Task: estimate the DFT-HSE06 result for Sc3In2Al2N7 (space group R-3m) (+1% biaxial strain in the (0001) plane).
Answer: calculated smallest direct gap 2.369 eV, energy relative to the unstrained cell 3.476 meV/atom and mean in-plane stress, positive in tension 5.093 GPa